DFT results

compound	method	largest long-lived d-shell local moment in the paramagnetic state [μB]	largest instantaneous d-shell magnetic moment [μB]	quasiparticle mass renormalization
Ru (ruthenium)	PBEsol+DMFT	0.056	1.585	1.186